When PuF₃ in P6₃/mmc is calculated with r2SCAN+U, the width of the fully spin-polarized energy window below the VBM is 3.67 eV and the opposite-spin conduction band edge above the CBM is 1.74 eV.
When Cs5AmO6 in C2/m is calculated with DFT (r2SCAN), the width of the fully spin-polarized energy window below the VBM is 0.93 eV and the opposite-spin conduction band edge above the CBM is 0.97 eV.